- In2Te3 (R-3c), (0001) surface, 6.7 Å film: r2SCAN+D3(BJ) calculated VBM–CBM gap 0.5 eV; vs measured: bulk In2Te3 (α, F-43m): band gap 1.12 eV (300 K, electrical)
- VHf₂CN₂(112̄0) surface (P3m1), 9.4 Å thin film: HSE06 calculated VBM–CBM gap 0.0 eV
- Ga₈InZn₆ (R3̄): HSE06 calculated VBM–CBM gap 0.0 eV
- ZrTa2N (P4/nmm): r2SCAN calculated VBM–CBM gap 0.0 eV
- LuSbO4 (P4/nbm): HSE06 calculated VBM–CBM gap 3.9 eV
- Cu₂MgGeSe₄(100) surface (I4̄2m), 11.4 Å thin film: HSE06 calculated VBM–CBM gap 1.5 eV
- CuPt₅(110) surface (P4/mmm), 3.9 Å thin film: LDA calculated VBM–CBM gap 0.0 eV
- Sb₂AsSe₂ (C2/m): PBEsol+D3(BJ) calculated VBM–CBM gap 0.0 eV
- Mn₃Hf₂Ge(101̄0) surface (P6₃/mmc), 8.5 Å thin film: PBEsol calculated VBM–CBM gap 0.0 eV
- Pt₂MgSi₂ (C2/m): HSE06 calculated VBM–CBM gap 0.0 eV
- AlNi₃(100) surface (Pmmn), 6.1 Å thin film: HSE12s calculated VBM–CBM gap 0.0 eV; vs measured: bulk AlNi3 (Cu3Au type, Pm-3m): band gap 0 eV (a metal, no gap)
- Al₃PtFeMn (I4/mmm): BEEF-vdW calculated VBM–CBM gap 0.0 eV
- VNbB(001) surface (I4/mmm), 13.0 Å thin film: rVV10+SOC calculated VBM–CBM gap 0.0 eV
- Ir₃Ru(111) surface (Pm3̄m), 4.4 Å thin film: HSE06 calculated VBM–CBM gap 0.0 eV
- CsSbF4 (C2), (100) surface, 7.5 Å film: r2SCAN calculated VBM–CBM gap 4.8 eV
- Sn₄Co₃(101̄1) surface (R3̄m), 10.3 Å thin film: HSE06 calculated VBM–CBM gap 0.0 eV